Simulation summary

(101̄0)-oriented wurtzite BN surface, 11.0 Å thick layer by r²SCAN (remark: doubtful: it includes the strain energy of another functional's geometry) => surface energy σ 2.16 J/m²
WC-type TaC, neutral vacancy on the C sublattice (V_C), simulation box of 36 atoms by LDA => mean outward relaxation of the nearest neighbours around the defect 0.061 angstrom, maximum host-atom displacement 0.068 angstrom
ordered Sr₀.₅Ca₁.₅Pd₂In (#1) by SevenNet-0 (machine-learned potential) => V/N 24.3 Å³ per atom
ordered W₀.₃₇₅Mo₀.₆₂₅N (#8) by r²SCAN => lattice constant a 10.03 angstrom, b-axis length 5.717 angstrom, cell length c 5.644 angstrom